Calculations on Pb2Ir3Sc2 (space group R3m, #160) with r²SCAN+SOC yield a density of states within about 0.2 eV of the Fermi level of 0.342 states/eV per atom.
With r²SCAN+SOC, we obtain for MgZnGe (space group P63/mmc) a formation energy of -0.1 eV per atom.
With r2SCAN, we obtain for HfY5N6 (space group C2/m, #12) (at 15 GPa) a lattice constant a of 5.770 Å, a lattice constant b of 9.991 Å, a lattice constant c of 5.765 Å, a density of 7.495 g/cm³, a mean distance to the nearest neighbour of 2.296 Å and a shortest distance from N to its first shell of neighbours of 2.252 Å.
Calculations on Au3Ba2P3 (space group Immm, #71) with r2SCAN yield a volume of 23 Å³ per atom.
Calculations on Cu3Co3Fe2 (space group P-4m2, #115) (+1% [110] uniaxial strain) with PBEsol yield a mean transverse strain of -0.303 %.
With PET-OMat-S (machine-learned potential), we obtain for GaAlZnSe2Te2 (space group C2, #5) a bulk modulus of 33 GPa.
Calculations on Al5IrFe4 (space group P4/mmm, #123) with PBEsol yield a volume of 12 Å³ per atom.
Calculations on AlMn3Cr2 (space group P4/mmm, #123) ((100) plane strained biaxially by +1.5%) with LDA yield a density of states within about 0.2 eV of the Fermi level of 0.720 states/eV per atom.
With MACE-MPA-0 (machine-learned potential), we obtain for Al2CoDy (space group Cmcm, #63) a shear modulus (Hill average) of 50.53 GPa, a Young's modulus (Hill average) of 125.9 GPa, a Poisson's ratio (Hill average) of 0.245, a longitudinal speed of sound in a polycrystal of 4.793 km/s, a transverse speed of sound in a polycrystal of 2.784 km/s and an elastic Debye temperature of 354.0 K.
With LAK, we obtain for CuInSn (space group P4mm) (at 4 GPa) a calculated band gap of 0.0 eV.
Calculations on Ge2Si5C (space group P3m1, #156) (at 6 GPa) with HSE06 yield a calculated band gap of 0.0 eV.
Calculations on MnNiV2O7 (space group C2) (-4.5% uniaxial strain along [001]) with HSE06 (remark: not the ground state; doubtful: it relaxed to a cell whose proportions differ from the given one's by over 8%) yield a calculated band gap of 3.2 eV.
Calculations on Mo2As2P (space group Imm2, #44) (ordered Imm2 structure with 10% unlike-atom pairs) with PBEsol yield a density of states within about 0.4 eV of the Fermi level of 0.283 states/eV per atom and an energy relative to the Imm2 order with 30% unlike pairs of 10.23 meV/atom.
Calculations on Sc5Ag4Si (space group P4/mmm) with PBEsol (remark: doubtful: the average over energy may be far from the value at the Fermi level itself, and can even change the other way) yield a density of states within about 0.2 eV of the Fermi level of 0.901 states/eV per atom.
Calculations on AgH2OCl (space group Pmma) with MGGAC yield an electron effective mass of 0.40 electron masses.
Calculations on keatite (silica) (strained +3.6% in shear between [001] and [110]) with Vashishta (force field) yield an energy relative to the unstrained cell of -0.178 meV/atom and a shear stress of 0.458 GPa.
With r²SCAN+D3(BJ), we obtain for C12H12N2Te2 (space group P-1, #2) (at 6 GPa) (remark: without LO-TO splitting) a highest zone-center phonon of 3272 cm⁻¹.
With HSE06, we obtain for Zn2Pb2S3Te (space group Amm2, #38) (at 1 GPa) a calculated smallest direct gap of 1.767 eV.
With PBEsol, we obtain for Ga2CuRh4Fe (space group P4/mmm, #123) a formation energy of -0.4 eV per atom.
Calculations on MoW2SiC4 (space group P3m1, #156) (ordered P3m1 structure with 30% unlike-atom pairs) with HSE06 (remark: doubtful: it includes the strain energy of another functional's geometry) yield an energy relative to the P3m1 order with 20% unlike pairs of 2.753 meV/atom.
Calculations on Sb2AlP2As (space group I4/mmm, #139) with PBEsol yield a density of 5.522 g/cm³, a mean distance to the nearest neighbour of 2.668 Å, a lattice constant a of 3.868 Å, a lattice constant c of 16.38 Å and a mean distance from the Sb site to its 6 nearest neighbours of 2.759 Å.
With MGGAC, we obtain for C2ClNO (space group P-1) (remark: doubtful) a hole mass (harmonic mean over directions) of 5.925 m_e.
Calculations on Bi2Si3O9 (space group P6_3/m, #176) (at 4 GPa) with PET-MAD-S 1.6+D3(BJ) (machine-learned potential) yield a volume of 13 Å³ per atom.
With r2SCAN, we obtain for ordered In0.5Al0.5S (space group C2/c, #15) (remark: without LO-TO splitting) a highest zone-center phonon of 508 cm⁻¹.
With PBEsol, we obtain for Au5Co2Si (space group Pbam, #55) a magnetic moment of 0.2 μB per atom.
With MACE-MPA-0 (machine-learned potential), we obtain for NiSc2Cd (space group P4/mmm, #123) a shear modulus (Hill average) of 37.48 GPa, a Young's modulus (Hill average) of 96.60 GPa, an elastic constant C11 of 131.9 GPa, an elastic constant C12 of 49.53 GPa, an elastic constant C13 of 59.57 GPa and an elastic constant C33 of 92.01 GPa.
With PET-MAD-S 1.6 (machine-learned potential), we obtain for As3InS6 (space group Cmc2_1, #36) a formation energy of -0.2 eV per atom.
Calculations on Ho2CN2O2 (space group P-3m1) with rVV10+U+SOC yield a magnetic moment of 1.1 μB per atom.
Calculations on BClBrI (space group P21/m) (+1% biaxial strain in the (010) plane) with evGW0@r²SCAN yield a calculated band gap of 6.7 eV.
With OFR2, we obtain for HfSc2Pt2Ag3 (space group Amm2) a density of states within about 0.2 eV of the Fermi level of 0.580 states/eV per atom.
Calculations on SnPb5S6 (space group P2/m, #10) (at 3 GPa) with BEEF-vdW yield a volume of 26 Å³ per atom.
Calculations on Ag3SO4F (space group P-43m, #215) ((001) plane strained biaxially by -3.6%) with SevenNet-0 (machine-learned potential) yield an energy relative to the unstrained cell of 1.742 meV/atom and a mean in-plane stress, positive in tension of -0.784 GPa.